DFT results

monoclinic BiMo<sub>2</sub>O<sub>7</sub>(O<sub>3</sub>) (P2<sub>1</sub>/m)
functional: HSE06 hybrid DFT
theoretical E<sub>g</sub>^dir: 3.48 eV

NO2 (R-3), (11-20) surface
functional: r2SCAN+rVV10
ionization potential (IP): 7.28 eV